| Crystal | Space group | System | Theory | Result |
|---|---|---|---|---|
| Co7Ni3 | Amm2 | - | DFT (r2SCAN) | rms group velocity of electrons at the Fermi energy 4.78 10⁵ m/s; plasma energy along the a direction 6.22 eV; plasma frequency along the b axis 6.20 eV; plasma frequency for light polarized along c 6.23 eV |
| Ge4SeS3 | P-1, triclinic | - | DFT (r2SCAN) | K_0 23 GPa |
| GaHf3N2 | P63/mmc | (10-12) surface | DFT-PBEsol | E_surf 2.03 J m-2 |
| Sc4AgIn3 | P4/mmm | - | DFT (r2SCAN) | average energy of a set of vacancies 1.16 eV |